The band of the Hf-Cl stretch of Cl bonded to Hf (mixed with the torsion of OH bonded to Si; 2 modes per cell) at the reacting site after the step O-H* + HfCl4 → O-HfCl3* + HCl on a-SiO<sub>2</sub> (4.1 OH/nm²) (cell covering 1.5 square nanometres) was studied in GGA-PBEsol (remark: one small patch, and a learned potential made the glass; the product may have lower forms), where its ⟨d⟩ of the stretching bonds equals 2.301 angstrom.